Q: What does PBEsol give for Ir_{Y}⁰ in cubic Laves phase YIr₂ (24-atom cell)?
A: The mean outward shift of the defect site's first shell of neighbours is -0.065 Å and the largest shift of a host atom is 0.195 Å.

Q: What does PBE give for a neutral Ti vacancy (site 1 of 2) in TiIrO4 [Pmmm] (24-atom cell)?
A: The mean outward shift of the defect site's first shell of neighbours is 0.177 Å and the largest shift of a host atom is 0.249 Å.

Task: estimate the PBEsol result for V_{Hf}⁰ (8-fold site) in Hf₂SnSiO₈ [I-4m2] (24-atom cell).
Answer: mean outward shift of the defect site's first shell of neighbours 0.276 Å and largest shift of a host atom 0.402 Å

Task: estimate the PBEsol result for Sn_{S}⁰ in Ta₃SnS₆ [P6₃/mcm] (40-atom cell).
Answer: mean outward shift of the defect site's first shell of neighbours 0.074 Å and largest shift of a host atom 0.303 Å